First-principles data

oxygen vacancy in TiN(001)/m-HfO2(010)/TiN(001) stack (+7.5 O/nm²), 4.1 angstrom from the electrode's outer atomic plane at interface no. 1, inside monoclinic HfO2, bonding partners 3 Hf, 9.4×10¹³ per square centimetre
functional: HSE06
remark: one site in one model; the defect moves or rebonds away from this site; includes another atom's leaving its site; only metastable here; includes a wider rearrangement of the stack; only its sign was checked against measurements
electron barrier shift (positive for an increase in effective work function): -0.26 eV

La on Ti's site in a stack of monoclinic ZrO2(010) between TiN(001) electrodes with 5.5 more O per nm², site in the electrode's interface layer (interface 1), CN(N) = 5, CN(O) = 1, 9.2×10¹³ cm⁻²
functional: HSE06
remark: one site in one model; only its sign was checked against measurements
electron barrier shift (positive for an increase in effective work function): 0.04 eV